{"compound": "Ho2 Ni2 Sn1", "space_group": "P4/mbm", "method": "r2SCAN", "transport spin polarization (negative if minority spins dominate) [%]": 0.00, "minimum directional plasma frequency [eV]": 3.33, "max. eigenvalue of the ωp tensor [eV]": 5.30, "resistivity–mean free path product [10⁻¹⁶ Ω m²]": 15.1, "resistivity–mean free path product along the most favorable axis [10⁻¹⁶ Ω m²]": 10.1, "ρλ figure of merit along the least favorable axis [10⁻¹⁶ Ω m²]": 20.2}
{"compound": "chalcopyrite cadmium tin arsenide", "method": "r2SCAN+rVV10", "cutoff MFP giving half of the total lattice thermal conductivity at 300 K by the BTE with the r2SCAN meta-GGA [nm]": 229.3, "four-phonon contribution to the total scattering rate of heat-carrying phonons at 300 K (dispersion-corrected r2SCAN) [%]": 21.2}